First-principles data

r²SCAN run on amorphous InGaZnO4 (cooled at 270 K/ps), Zn atom (neighbours O at 1.92, 1.94 and 2.00 Å; H at 1.62 Å; nearest metal Ga at 2.98 Å; 1.62 Å from the defect) at interstitial H (charge -1; as H on metal; nearest metals Zn at 1.6 Å, In at 1.8 Å, Ga at 2.5 Å, Zn at 3.0 Å and In at 3.2 Å) (remark: not checked against measurements; a learned potential made the glass; usually not the lowest form at this charge; without the cell's charged background, about 0.2 eV higher per unit of positive charge; with the core hole its sign may differ) finished: ΔEB(Zn 1s, initial state) with respect to the pristine-film Zn average = 0.45 eV, Zn 1s binding energy shift without final-state effects, relative to the same atom in the absence of the defect = -0.37 eV
rev-vdW-DF2//r²SCAN+rVV10 run on a-SiO2 (4.1 F/nm²), etch step (*O)SiF3 + FNO(g) → *ONO + SiF4(g) (FNO breaking the last Si-O back bond; once the site has reacted with 1 HF), reaction site: Si, initial bonds to F: 1.56, 1.57 and 1.57 Å, to O: 1.61 Å, bond broken: 1.61 Å, cell area: 1.45 nm² (remark: r2SCAN+rVV10 missed its lab check on barriers; a lower path may exist; one patch of a glass that a learned potential made; one site of one small amorphous model; the surface is metastable, as it has a lower form) finished: forward barrier from the adsorbed state = 0.44 eV, TS energy relative to isolated reactants = 0.28 eV, energy barrier for the back reaction from the adsorbed product complex = 0.57 eV